Calculated properties

rSCAN predicts that Pb6Cd2TeSSe6 in I4mm (remark: doubtful: it includes the strain energy of another functional's geometry) has a mixing energy relative to Pb3CdSSe3 and Pb3CdTeSe3 in the P4mm structure of 5.328 meV per atom.